Simulation summary

## PdPt2Ag12Au21 intermetallic [P-1, No. 2]
r²SCAN results
modulus of elasticity in shear: 30 GPa
Young's modulus E: 83 GPa

## Co8V5Ti3Li3Si8 [R3m, No. 160]
r²SCAN results
modulus of elasticity in shear: 120 GPa
Young's modulus E: 296 GPa

## Hf2ZrPbB5 (hafnium zirconium lead boride) [Cmmm, No. 65]
r²SCAN results
modulus of elasticity in shear: 91 GPa
Young's modulus E: 225 GPa

## CaSiN2 [P212121, No. 19]
r²SCAN results
modulus of elasticity in shear: 88 GPa
Young's modulus E: 218 GPa